Formula  Symmetry  System  Method  Remark  Result  lab value
C₁₆H₁₀CdN₄O₂  P-1, No. 2  -  HSE06+D3(BJ)  -  calculated energy gap 3.45 eV  -
TiMnIrPt  Pmmm, No. 47  -  DFT-LDA  -  density of states within about 0.2 eV of the Fermi energy 0.806 states/eV per atom; mean Fermi velocity ⟨v_F⟩ 4.050 10⁵ m/s; spin polarization ratio near the Fermi energy -35.81 %; largest local magnetic moment (spin contribution) 2.028 μB; orbital magnetic moment μ_L of the most magnetic species 0.082 μB  -
Au₅Ge  R32, No. 155  -  DFT (PBEsol)  -  E_form 0.02 eV per atom  -
Mg₂Sc₂Pt₃  R-3m, No. 166  -  PET-OMAD-S (machine-learned potential)  without LO-TO splitting  top zone-centre optical mode 297 cm-1  -
V₆MnCo  Cmmm, No. 65  pressure: 10 GPa  DFT (PBEsol)  -  density of states within about 0.4 eV of the Fermi energy 0.806 states/eV per atom  -
Pt₂Si₃  P6₃/mmc, No. 194  ε = +1% along [11-20], all other strain components zero  PET-OMat-S (machine-learned potential)  -  energy difference ΔE with respect to the unstrained lattice 1.176 meV/atom; uniaxial stress σ (positive in tension) 2.202 GPa  -
GeSiO₄  P-42₁m, No. 113  under biaxial strain of +1.6% in the (001) plane  rigid-ion Morse (force field)  -  atomic volume 9.1 Å³/atom  -
CoRu₆Cu₅  Immm, No. 71  -  PET-OMat-S (machine-learned potential)  -  E_form 0.36 eV per atom  -
Nb₃MoRu₂  P4/mmm, No. 123  -  r2SCAN meta-GGA  -  atomic volume 16.1 Å³/atom  -
MgSc2HfO6  R-3  -  DFT (PBEsol)  -  E_form -3.40 eV per atom  -
Mg₅S₃Se₂  Immm, No. 71  -  DFT (PBEsol)  -  hole effective mass m_h* harmonically averaged over directions 0.566 m_e; G_H 50.04 GPa; E_Hill 121.9 GPa; ν (Hill average) 0.218; polycrystalline longitudinal sound velocity 6.421 km/s  -
Ca2RhZnO6  C2/m  at 2.5 GPa  DFT (PBEsol)  -  atomic volume 11.2 Å³/atom  -
Al₄SnSiTe₂  I-4, No. 82  -  HSE06 hybrid DFT  -  calculated minimum direct band gap 1.566 eV  -
Sn₅Cd₂Se₃Te₄  Imm2, No. 44  -  PET-OMAD-S (machine-learned potential)  -  atomic volume 27.8 Å³/atom  -
Mg₂HgZnTe₄  R3m, No. 160  -  DFT (PBEsol)  -  Debye temperature Θ_D from the average sound velocity 170.9 K  -
ScNbMnFe  P42/mmc  +1.5% biaxial strain in the (001) plane  DFT (PBEsol)  -  total magnetic moment per atom 0.12 μB per atom  -
InAl₇N₂P₆  Pmm2, No. 25  -  r2SCAN meta-GGA  -  atomic volume 18.1 Å³/atom  -
YSc₂In₂N₅  Immm, No. 71  -  r2SCAN meta-GGA  -  calculated energy gap 1.51 eV  -
In₇P₅Sb₂  R3m, No. 160  -  SevenNet-0 (machine-learned potential)  -  G_H 15.63 GPa; E_Hill 41.88 GPa; elastic stiffness constant C11 67.90 GPa; elastic stiffness constant C12 31.29 GPa; elastic stiffness constant C13 30.04 GPa; elastic stiffness constant C33 74.16 GPa  -
Ca₂LaYMg₄Si₄  C2/m, No. 12  -  HSE06 hybrid DFT  -  calculated energy gap 0.00 eV  -
Ag₅SnSb  P4/mmm, No. 123  constrained to the Pt₅SnSb lattice  DFT (PBEsol)  -  calculated energy gap 0.00 eV  -
lead zinc tungstate  Fm-3m, No. 225  -  r2SCAN meta-GGA  -  atomic volume 12.8 Å³/atom  -
TaPtSe₄  P2/m, No. 10  pressure: 0.5 GPa  r2SCAN meta-GGA  -  density of states within about 0.2 eV of the Fermi energy 0.514 states/eV per atom  -
In₅P₄Sb  I-4m2, No. 119  uniaxially strained by +1.5% along [001]  DFT (PBEsol)  -  atomic volume 27.2 Å³/atom  -
Ni5IrGe3  Amm2  -  DFT (PBEsol)  -  atomic volume 12.0 Å³/atom  -
NbCo₄Ti₅  P4/mmm, No. 123  -  PET-OMat-S (machine-learned potential)  without LO-TO splitting  top zone-centre optical mode 310 cm-1  -
Y₄CoTe₃  Cmmm, No. 65  -  DFT (PBEsol)  -  density of states within about 0.2 eV of the Fermi energy 0.726 states/eV per atom  -
MgZnAl4O8  Amm2  -  r2SCAN meta-GGA  -  a 9.422 Å; unit-cell edge length b 2.775 Å; lattice parameter c 9.173 Å; density 4.509 g/cm^3; mean nearest-neighbour distance 1.901 Å  -
NbZr₂N  Immm, No. 71  -  r2SCAN meta-GGA  -  density of states within about 0.2 eV of the Fermi energy 0.652 states/eV per atom; mean Fermi velocity ⟨v_F⟩ 2.777 10⁵ m/s  -
LaNi₂Ga  P6₃/mmc, No. 194  -  HSE06 hybrid DFT  -  elastic stiffness constant C33 111.2 GPa; elastic stiffness constant C44 19.35 GPa; ν (Hill average) 0.345; polycrystalline longitudinal sound velocity 4.177 km/s; aggregate shear-wave velocity V_S 2.031 km/s; Debye temperature Θ_D from the average sound velocity 258.5 K  -
C12H11Cl3CoN6  P-1  at 3 GPa  r2SCAN+D3(BJ)  doubtful: two programs disagree under rVV10  longest Cl–neighbour distance in the first coordination sphere 2.454 Å  -
platinum(II) oxide  P4₂/m, No. 84  -  r2SCAN meta-GGA  -  density 14.41 g/cm^3; mean nearest-neighbour distance 2.067 Å; a 5.768 Å; lattice parameter c 5.848 Å; mean distance d_avg of the 4 nearest atoms from the O site 2.083 Å  PtO (P42/mmc): density = 14.1 g/cm³